Computed values

[hybrid DFT (HSE06)] 2H-CuO2Y, lead replacing yttrium, 1 out of 8 (remark: doubtful): net spin magnetization integrated over the cell = 0.500 μ_B, maximum spin magnetic moment on a single atom = 0.110 μ_B
[DFT (PBEsol)] ilmenite-type O3SnZn, tungsten replacing zinc, 1 out of 8 (remark: doubtful: the moment doesn't fit the electron count, so bands are partly filled on this k-mesh): net spin magnetization integrated over the cell = 1.482 μ_B, maximum spin magnetic moment on a single atom = 0.649 μ_B